B3LYP-D4/C-PCM gives aqueous-phase Si–N bond breaking by H₃PO₄ in silicon nitride modeled by the Si(NH₂)F₂-N(SiH₃)₂ cluster (3 additional explicit water molecules, 1 M etchant, associative mechanism) (remark: this method missed its lab check; ωB97M-V's Si-N barriers are far below those from measured etch rates) a Gibbs free energy at 25 °C of the upper point relative to the lower point (points taken from the ωB97M-V barrier) of 45.6 kJ/mol.